We ran r²SCAN on Al1 Co3 Fe7 Mn1 (space group No. 25) and found that its formation energy is -0.17 eV/atom.
When Hf1 O4 Ti1 (space group No. 13) is calculated with r²SCAN, the hole self-trapping energy is 0.53 eV and the hole polaron level above the VBM is 1.66 eV.
We ran r²SCAN on ScTi2TaC4 (space group R-3m) and found that its modulus of elasticity in shear is 185 GPa and its Young's modulus (Y) is 445 GPa.
We ran r²SCAN on Ge5 O8 (space group No. 14) and found that its formation energy is -1.64 eV/atom.
We ran r²SCAN on C2 Mo1 Ti1 (space group No. 141) and found that its bulk modulus B0 is 313 GPa.
When a (1 0 7)-oriented La3 Pd4 Sb4 surface (space group No. 71) is calculated with r²SCAN, the electron work function is 3.84 eV.
We ran r2SCAN0 on Ba31 N1 O31 Sc1 (space group No. 99) and found that its formation energy is -2.70 eV/atom.
We ran r²SCAN on Co1 P1 Ti1 (space group No. 62) and found that its cell volume per atom is 12.0 Å^3/atom.
We ran HSE06 on Bi1 Cu1 O2 Pb1 S1 (space group No. 129) and found that its computed bandgap energy is 1.27 eV.
We ran r2SCAN+rVV10 on a (1 0 0)-oriented Ba11 Bi4 Te5 surface (space group No. 9) (remark: may be polar) and found that its specific surface energy is 0.58 J/m2.
We ran r2SCAN+U on a (0 1 0)-oriented wolframite-type MnMoO4 surface and found that its valence band maximum below the vacuum level is 6.06 eV.
We ran r²SCAN on ThCu2In (space group Fm-3m) and found that its formation energy is -0.27 eV/atom.